A surface O atom (bonded to 2 H and Hf; donating an H bond to O; 0.1 Å below the adsorbate-free surface's top heavy atom) beside reacted SiMeCl3 (split into CH3Cl2Si (on O) and Cl (on Hf)) on a-HfO2 (6.7 OH/nm²) (adsorbed at a surface density of 0.84 × 10¹⁴ per cm²) was studied in HSE06 ΔSCF on r2SCAN+rVV10 geometries (remark: its lab check passed, but had no case like this; one small patch, and a learned potential made the glass; other products may be lower), where its O 1s BE (vs. E_vac of the adsorbate-free surface, one-point calibration to experiment) equals 538.78 eV and its ΔEB(O 1s) relative to the substrate line equals 4.43 eV.